Simulation summary

According to ωB97M-V/SMD//B3LYP-D4, neutral In–P bond hydrolysis in In(OH)2(H2O)–PH2 (InP cluster model) in water (1 further explicit water, in pure water, hydrolysis) (remark: this method missed its lab check; the metal has fewer neighbors than in many solids, so may react far more easily than its film; the metal may hold too few waters; ωB97M-V's barriers on metals are below measured ones) has a gas-phase electronic energy term in the Gibbs free energy barrier ΔG‡ at 25 °C of 41.5 kJ/mol, an implicit solvation contribution to the free energy barrier at 25 °C of 21.4 kJ/mol, a ZPE contribution to ΔG‡ at 25 °C of -4.6 kJ/mol, a thermal correction to ΔH‡ at 25 °C (ZPE not included) of -5.1 kJ/mol and a −TΔS contribution to ΔG‡ at 25 °C of 45.7 kJ/mol.
At the ωB97M-V/SMD//B3LYP-D4 level, the aqueous cleavage of the Si-O bond of Si(OH)2-O in the ring Si(OH)2O(SiH2O)4 (a cluster model of SiO2) by F⁻ (3 further explicit waters, etchant at 1 mol/L, associative path) (remark: this method missed its lab check) shows a gas-phase electronic energy term in the Gibbs free energy barrier ΔG‡ at 25 °C of -117.3 kJ/mol, an implicit solvation contribution to the free energy barrier at 25 °C of 90.2 kJ/mol, a ZPE contribution to ΔG‡ at 25 °C of 15.6 kJ/mol, a thermal correction to ΔH‡ at 25 °C (ZPE not included) of -6.6 kJ/mol and a −TΔS contribution to ΔG‡ at 25 °C of 72.3 kJ/mol.
At the ωB97M-V/SMD//B3LYP-D4 level, the aqueous Ga(OH)2(H2O)-AsH2 + HCl reaction (Ga–As cleavage, GaAs cluster model) (3 further explicit waters, etchant at 1 mol/L, its parts already together, direct path with no adduct) (remark: this method missed its lab check; a lower path may exist; the metal has fewer neighbors than in many solids, so may react far more easily than its film; the metal may hold too few waters; ωB97M-V's barriers on metals are below measured ones) shows a gas-phase electronic energy term in the Gibbs free energy barrier ΔG‡ at 25 °C of 155.7 kJ/mol, an implicit solvation contribution to the free energy barrier at 25 °C of -44.4 kJ/mol, a ZPE contribution to ΔG‡ at 25 °C of -20.2 kJ/mol, a thermal correction to ΔH‡ at 25 °C (ZPE not included) of 0.7 kJ/mol and a −TΔS contribution to ΔG‡ at 25 °C of -1.2 kJ/mol.
At the ωB97M-V/SMD//B3LYP-D4 level, the aqueous Ge(OH)3-SiH3 + OH⁻ reaction (Ge–Si cleavage, SiGe cluster model) (3 further explicit waters, etchant at 1 mol/L, associative path) (remark: this method missed its lab check; ωB97M-V's barriers for Ge and SiGe are far above those from measured etch rates) shows a gas-phase electronic energy term in the Gibbs free energy barrier ΔG‡ at 25 °C of -71.8 kJ/mol, an implicit solvation contribution to the free energy barrier at 25 °C of 90.8 kJ/mol, a ZPE contribution to ΔG‡ at 25 °C of 2.9 kJ/mol, a thermal correction to ΔH‡ at 25 °C (ZPE not included) of -4.4 kJ/mol and a −TΔS contribution to ΔG‡ at 25 °C of 63.4 kJ/mol.